Crystal	Functional	Remark	Result
ZrO₂(100) (polar orthorhombic hafnia structure)/Ir(001) interface	r2SCAN+rVV10	this method failed a lab check: a work of adhesion's change between two substrates	work of separation 2.02 J/m²; work of adhesion (at most twice the metal's surface energy) 2.02 J/m²; contact angle 116 degrees
ScSe(100) [Fm3̄m] grown on HfRu(111) [Pm3̄m]	r2SCAN+rVV10	-	work of separation 2.85 J/m²; shortest distance across 2.44 Å; contact potential -1.16 eV
Ir(111) on AlN(10−10) (wurtzite structure)	r2SCAN+rVV10	this method failed its lab check	work of separation 2.86 J/m²; work of adhesion (at most twice the metal's surface energy) 2.86 J/m²; contact angle 91 degrees
Nb₃Au(100) [Pm3̄n] grown on Li(100) [Im3̄m]	r2SCAN+rVV10	-	work of separation 2.18 J/m²; shortest distance across 2.49 Å; contact potential 1.48 eV
RuAl(110) on B-ended YB2(0001) (aluminium diboride structure)	r2SCAN+rVV10	-	work of separation 5.57 J/m²; work of adhesion (at most twice the metal's surface energy) 5.40 J/m²; contact angle 0 degrees; spacing 1.68 Å
SrHfO₃(010) [Pnma] grown on MgO(100) [Fm3̄m]	r2SCAN+rVV10	-	work of separation 2.14 J/m²; shortest distance across 2.10 Å; interface dipole 0.22 eV
P42/mnm TaO2(100) on Aea2 Si2CN4(100)	r2SCAN+rVV10	this method failed a lab check: work of separation	work of separation 1.46 J/m²
Ba(110) on Nb2O5(111) (B-type pentoxide structure)	r2SCAN+rVV10	this method failed its lab check	work of separation 2.19 J/m²; work of adhesion (at most twice the metal's surface energy) 0.80 J/m²; contact angle 0 degrees
Ca(100) [Fm3̄m] grown on MgRh₂O₄(100) [Fd3̄m]	r2SCAN+rVV10	this method failed a lab check: work of separation	work of separation 6.10 J/m²
Cmcm TaB(010) on C2/m As2Te3(100)	r2SCAN+rVV10	this method failed a lab check: work of separation	work of separation 3.24 J/m²
TiAl₃(112) [I4/mmm] grown on BeO(101̄0) [P6₃mc]	r2SCAN+rVV10	this method failed a lab check: work of separation	work of separation 0.74 J/m²
P42/nmc HfO2(100) on F-43m GaN(110)	r2SCAN+rVV10	-	work of separation 1.93 J/m²; shortest distance across 1.87 Å; interface dipole -0.93 eV
P63mc PbI2(0001) [4H polytype] on F-43m AlAs(110)	r2SCAN+rVV10	-	work of separation 0.20 J/m²; shortest distance across 3.77 Å; interface dipole -0.19 eV
B-terminated MgB₂(101̄4) (aluminium diboride structure)/Cu(001) interface	r2SCAN+rVV10	-	work of separation 2.54 J/m²; work of adhesion (at most twice the metal's surface energy) 2.54 J/m²; contact angle 75 degrees; spacing 0.59 Å
C2/m Ni3Sn4(20-1) on P2/c LuTaO4(010)	r2SCAN+rVV10	this method failed a lab check: work of separation	work of separation 0.41 J/m²
CuGaS₂(110) [I4̄2d] grown on GaP(110) [F4̄3m]	r2SCAN+rVV10	-	work of separation 1.65 J/m²; shortest distance across 2.23 Å; interface dipole 0.11 eV
Ga-terminated Ti₂GaC(0001) (211 MAX structure)/NiAl(110) interface	r2SCAN+rVV10	-	work of separation 2.79 J/m²; work of adhesion (at most twice the metal's surface energy) 2.79 J/m²; contact angle 67 degrees; spacing 2.10 Å
FeSe₂(001) [Pnnm] grown on BaPdS₂(110) [Cmcm]	r2SCAN+rVV10	-	work of separation 0.60 J/m²; shortest distance across 2.21 Å; interface dipole 1.78 eV
Pnma YScO3(110) on P63mc BeO(0001)A	r2SCAN+rVV10	-	work of separation 2.06 J/m²; shortest distance across 1.62 Å; interface dipole -1.06 eV
MoSe₂(0001) [P6₃/mmc] grown on CdSe(111)A [F4̄3m]	r2SCAN+rVV10	-	work of separation 0.20 J/m²; shortest distance across 3.18 Å; interface dipole 0.12 eV
TiO₂(101) (anatase structure)/Pb(111) interface	r2SCAN+rVV10	this method failed a lab check: a work of adhesion's change between two substrates	work of separation 0.44 J/m²; work of adhesion (at most twice the metal's surface energy) 0.44 J/m²; contact angle 93 degrees
SiC(110) [F4̄3m] grown on Lu₂O₃(110) [Ia3̄]	r2SCAN+rVV10	-	work of separation 1.96 J/m²; shortest distance across 1.67 Å; interface dipole 2.59 eV
ZrSi₂(001) (C49 structure)/TiN(001) interface	r2SCAN+rVV10	-	work of separation 1.75 J/m²; work of adhesion (at most twice the metal's surface energy) 1.75 J/m²; contact angle 91 degrees; spacing 1.88 Å
R-3 CrCl3(0001) on Fm-3m MgO(100)	r2SCAN+rVV10	-	work of separation 0.32 J/m²; shortest distance across 3.05 Å; interface dipole -0.04 eV
GeO₂(101̄0) [P3₁21] grown on MgB₇(011) [Imma]	r2SCAN+rVV10	-	work of separation 2.85 J/m²; shortest distance across 1.46 Å; interface dipole -0.07 eV
BaCO₃(100) [Pnma] grown on RbLuSe₂(101̄4) [R3̄m]	r2SCAN+rVV10	-	work of separation 0.68 J/m²; shortest distance across 2.22 Å; interface dipole -0.82 eV
CaIn₂P₂(0001) [P6₃/mmc] grown on SrMg₂Bi₂(0001) [P3̄m1]	r2SCAN+rVV10	-	work of separation 0.99 J/m²; shortest distance across 2.83 Å; interface dipole 0.86 eV
LaCu₂(101̄0) [P6/mmm] grown on ScNiBi(110) [F4̄3m]	r2SCAN+rVV10	this method failed a lab check: work of separation	work of separation 2.36 J/m²
YCo₅(101̄0) [P6/mmm] grown on ScGe₂(001) [Cmcm]	r2SCAN+rVV10	-	work of separation 3.50 J/m²; shortest distance across 2.35 Å; contact potential 0.64 eV
BaMoO₃(111) [Pm3̄m] grown on Ru(0001) [P6₃/mmc]	r2SCAN+rVV10	-	work of separation 3.60 J/m²; shortest distance across 2.28 Å; contact potential -1.06 eV
MnIr(112) [P4/mmm] grown on Pd(110) [Fm3̄m]	r2SCAN+rVV10	-	work of separation 5.31 J/m²; shortest distance across 2.61 Å; contact potential -0.57 eV
SrPd₂(111) [Fd3̄m] grown on AcH₂(111) [Fm3̄m]	r2SCAN+rVV10	-	work of separation 1.38 J/m²; shortest distance across 1.71 Å; contact potential 0.57 eV